| compound | symmetry | case | method | remark | result |
|---|---|---|---|---|---|
| gas-phase reaction SnMe3(NiPr2) → SnMe3 + NiPr2 | - | - | a collision-limit estimate on PBE0-D3(BJ) | not checked against measurements | log10 of the upper limit to the high-pressure-limit rate constant (s⁻¹) at 200 °C -7.2; log10 of the upper limit to the high-pressure-limit rate constant (s⁻¹) at 300 °C -2.6; log10 of the upper limit to the high-pressure-limit rate constant (s⁻¹) at 400 °C 0.7 |
| CsCl-type Mg₀.₅Hg₀.₅ | - | r2SCAN structure | LAK + Boltzmann transport with a constant mean free path | not checked against measurements | transverse ordinary magnetoresistance Δρ/ρ_0 (three-axis mean, B × mean free path = 100 T·nm) 1.5 %; transverse ordinary magnetoresistance Δρ/ρ_0 (three-axis mean, B × mean free path = 1000 T·nm) 34 %; longitudinal orbital magnetoresistance Δρ/ρ at Bℓ = 100 T nm, averaged over three axes 0.86 %; longitudinal orbital magnetoresistance Δρ/ρ at Bℓ = 1000 T nm, averaged over three axes 21 % |
| gas-phase dissociative ionization e⁻ + AlMe2(NHtBu) → AlMe2 + NHtBu⁺ (rearranged) + 2 e⁻ | - | - | B2GP-PLYP-D3(BJ)//ωB97X-D3(BJ) | not checked against measurements | minimum energy thermochemically required for the reaction at 0 K 9.29 eV |
| amorphous-phase InGaZnO₄ | - | Ga atom (bonded to 4 O; to 5 O without the defect; 2.26 Å from the defect) at an O vacancy (charge +2; the missing O was bonded to 2 Ga and 1 Zn; nearest metals Zn at 1.6 Å, Ga at 2.3 Å, Ga at 2.3 Å, Ga at 2.6 Å and Ga at 3.2 Å) | r2SCAN | not checked against measurements; a learned potential made the glass; without the cell's charged background, about 0.2 eV higher per unit of positive charge; with the core hole its sign may differ | initial-state contribution to the Ga 1s binding energy shift from the average over Ga atoms in the defect-free film 0.54 eV; ΔE_B(Ga 1s, initial state) with respect to the same site in the defect-free cell 0.22 eV |
| surface decomposition of NH₃* to NH₂* + H* on the Si termination of tetragonal-phase MoSi₂(112) | - | - | r2SCAN+rVV10//rev-vdW-DF2 | the same calculation in rev-vdW-DF2 missed its lab check | forward barrier E_a,fwd, referenced to the adsorbed reactant 0.93 eV; energy of the activated complex relative to the reactant in the gas phase -0.16 eV |
| CHICO on Ru(0001) | - | - | detailed balance with unit sticking on rev-vdW-DF2 | this method missed its lab check on binding energies; some starts fell apart, so it may be short-lived | log10 of the desorption rate constant in s⁻¹ at 200 °C -16.3; log10 of the desorption rate constant in s⁻¹ at 300 °C -10.3; log10 of the desorption rate constant in s⁻¹ at 400 °C -6.1 |
| cubic boron nitride | - | antimony-on-boron substitution, charge +2 | r2SCAN + T-matrix | not checked against measurements; the defect's scattering is probably a little low; a weak resonance can come from the cell's size | phonon frequency at the scattering resonance 5.5 THz |
| β-phase Si₃N₄(0001) covered by 6.0 OH and 6.0 NH per nm² | - | reaction O-H* + MoCl5 → O-MoCl4* + HCl at a full inhibitor layer of (dimethylamino)trimethylsilane (bound by SiMe3(NMe2) + H* → SiC3H9* + C2H7N; 2.0 per nm²), less one molecule per cell,, 1.50 nm² cell, gas at 10 Pa | transition-state theory on HSE06-D3(BJ)//r2SCAN+rVV10 | not checked against measurements; from a constrained structure, not a true saddle; the slab has a lower form; with estimated vibrations | log10(r_net / s⁻¹) per site at 250 °C, competing reactions neglected 0.5; log10(r_net / s⁻¹) per site at 400 °C, competing reactions neglected 0.8; log10(r_net / s⁻¹) per site at 550 °C, competing reactions neglected 0.6 |
| Al5 Ba5 Sn1 | No. 187 | r2SCAN structure | PBEsol + Boltzmann transport with a constant mean free path | the same calculation in r2SCAN missed its lab check | ordinary low-field Hall coefficient R_H for B ∥ a at 295 K (negative for electrons) 14.1 ×10⁻¹⁰ m³/C; ordinary Hall coefficient R_0 in the low-field limit (T = 295 K, H ∥ c, negative for electrons) 3.86 ×10⁻¹⁰ m³/C; ordinary R_H at 295 K (low-field limit, directional average, negative if electron-like) 10.7 ×10⁻¹⁰ m³/C |
| XeF2 adsorbed on bare Cu2O(111) | - | coverage 0.81 per nm², reacted: split into Xe (on Cu) and 2 × F (on Cu), 2 Xe-F bonds opened | r2SCAN+rVV10 | the gap nearly closes, so it's sensitive to the cell and method; distant slab atoms move, so it may depend on the cell's size; the surface is metastable, as it has a lower form | nonlocal correlation contribution to the adsorption energy (dispersion) -0.25 eV |
| dissociation of adsorbed CH₂CH into adsorbed CH₂ and CH on Ni/Si-terminated NiSi(010) (lattice parameters b < a < c) | - | - | RPBE//rev-vdW-DF2 | the surface itself rearranges; the barrier may be too low, as DFT didn't follow the whole path | forward barrier E_a,fwd, referenced to the adsorbed reactant 1.36 eV |
| aqueous conversion of [Co(OH)2(H2O)4]⁺ (octahedral, singlet) to [Co(OH)2(H2O)4]⁺ (octahedral, quintet) | - | - | PBE0-D3(BJ)/SMD//B3LYP-D4 with no outer waters | not checked against measurements | standard Gibbs energy change at 25 °C -29.4 kJ/mol |
| a-GaZnO (Ga:Zn = 5:1) | - | O atom (bonded to 2 Ga and 1 Zn; 3.07 Å from the defect) at an O vacancy holding one H (charge +1; as H on metal; the missing O was bonded to 3 Ga; nearest metals Ga at 2.0 Å, Ga at 2.4 Å, Ga at 2.5 Å, Ga at 3.1 Å and Zn at 3.5 Å) | LAK on r2SCAN geometries | such values missed their lab check; a learned potential made the glass | ¹⁷O quadrupole coupling constant (C_Q) 5.24 MHz |
| amorphous Ta2O5 with 4.7 OH per nm² | - | reaction Ru(tmm)(CO)3 → Ru(tmm)(CO)2* + CO (Ru(tmm)(CO)3 = tricarbonyl(trimethylenemethane)ruthenium) at a full inhibitor layer of aniline (bound by aniline + OH* → C6H6N* + H2O; 3.9 per nm²), 1.27 nm² cell | ωB97M-V//r2SCAN+rVV10 | not checked against measurements; from a constrained structure, not a true saddle; one patch of a glass that a learned potential made; the slab has a lower form | TS energy relative to separated reactants 3.34 eV; ΔE‡ (from the adsorbed state) 3.97 eV; ΔE_TS, inhibited minus uninhibited surface, each at its best site 2.70 eV |
| wurtzite gallium mononitride | No. 186 | boron-on-nitrogen substitution, charge +4, B relaxed off the site, like an interstitial beside a vacancy, no free-carrier scattering, 1e20 defects/cm³, averaged over directions | r2SCAN + T-matrix and Boltzmann transport | this method missed its lab check on dopants that give free carriers; rough, as a distortion around the defect is nearly unstable | κ_L (300 K, defect mass perturbation only) 240 W/mK |
| atomic carbon adsorbed as a layer on Si-terminated Mo₅Si₃(110) | - | 1.01 nm² cell | rev-vdW-DF2 | not checked against measurements; the surface itself rearranges | average formation energy per adsorbed species at 8.0 per square nanometre, relative to CH₄ and H₂ in the gas phase 2.28 eV; average formation energy per adsorbed species at 9.9 per square nanometre, relative to CH₄ and H₂ in the gas phase 2.29 eV; average formation energy per adsorbed species at 11.9 per square nanometre, relative to CH₄ and H₂ in the gas phase 2.38 eV; average formation energy per adsorbed species at 12.9 per square nanometre, relative to CH₄ and H₂ in the gas phase 2.44 eV |
| Si(CH₃)₄ + HCOOH → Si(CH₃)₃(OCHO) + CH₄ TS (protolysis, gas phase) | - | singlet path | ωB97X-D3(BJ) | - | breaking Si–C bond length 2.14 Å; Mayer bond order (MBO) of the Si–C bond being broken 0.62; breaking H–O bond length 1.38 Å; Mayer bond order (MBO) of the H–O bond being broken 0.35; Si-O distance (forming bond) 2.23 Å; forming-bond Si-O Mayer BO 0.42 |
| a-SiO₂ with a surface OH coverage of 4.1 per nm² | - | MoO2Cl2 adsorbed on a full inhibitor layer of butylphosphonic acid (bound by BuPO3H2 + OH* → PC4H10O3* + H2O; 3.4 per nm²), less one molecule per cell,, 1.45 nm² cell, gas at 10 Pa | transition-state theory on HSE06-D3(BJ)//r2SCAN+rVV10 | not checked against measurements; one patch of a glass that a learned potential made; the slab has a lower form; with estimated vibrations | log₁₀ of the equilibrium fractional surface coverage of the undissociated molecule at 400 °C, reactions excluded -3.6 |
| short-circuited IrAl(110)/Hf₀.₅Zr₀.₅O₂(001)/IrAl(110) capacitor with a ferroelectric Pca2_1 film | - | 8 cation planes thick, ordered alloy, CsCl-type IrAl strained to fit the film, abrupt single-domain model, polarization counted from cubic fluorite, polarized from bottom to top, with one O vacancy in the outermost layer at the top interface, one per 79 Å², neutral cell | PBEsol on r2SCAN+rVV10 geometries | not checked against measurements | formation energy of a vacancy with respect to O₂ at 0 K, without correction 3.65 eV |
| a free-standing (-101) film of 8 cation layers cut from monoclinic (P21/c) Hf0.5Zr0.5O2 | - | Hf and Zr in alternate planes, with 4 H2O taken up on each face per 35 Å² cell | one-shot HSE06 on r2SCAN+rVV10 orbitals and geometries | not checked against measurements; some molecules are loosely bound and turn easily; sensitive to the arrangement of H; the k-mesh can miss a band edge | E_vac − E_CBM(bulk) averaged over both faces 2.23 eV |
| carborundum (SiC) | No. 216 | Si-on-C antisite at the Si core of a Lomer dislocation, Burgers vector 1/2⟨110⟩, line along ⟨110⟩, glide plane (001), core structure: 5/7 ring, one defect per 12.3 Å of line | HSE06 on r2SCAN geometries | the same calculation in r2SCAN missed its lab check in Si; the crystal between the cell's cores is strongly sheared | E_b to the dislocation (q = 0, E_b > 0 attractive) 4.36 eV; E_b to the dislocation (q = +1, E_b > 0 attractive) 4.73 eV |
| surface of amorphous Al₂O₃, initially clean, with HF adsorbed at an areal density of 2.7 nm⁻² | - | 1.11 nm² cell | r2SCAN+rVV10 | a rebuilt layer, which a real surface needn't reach; from a provisional projection; one patch of a glass that a learned potential made | mean ICOHP for H-O pairs where the added H binds to 1 O -9.28 eV; ⟨ICOBI⟩(H–O), added H, CN_O = 1 0.79 |
| neodymium-doped HfO₂ in the polar Pca2_1 phase, Nd on 6.25% of cation sites with compensating V_O on 1.56% of O sites | - | (111) film at +2% biaxial strain, one quasi-random Hf30Nd2O63 cell, single domain, axis 1 the long one and 3 along the polarization as counted from fluorite | LDA | not checked against measurements | second-order elastic constant C44 82 GPa; second-order elastic constant C55 69 GPa; second-order elastic constant C66 106 GPa |
| missing oxygen atom in amorphous In-Ga-Zn oxide with In, Ga and Zn in the atomic ratio 1:3:6 | - | 154-atom sample no. 4 | HISS | a learned potential made the glass; not checked against measurements; corrected for the glass's own relaxation | activation energy for long-range migration out of the deepest trap site, charge +2 1.46 eV |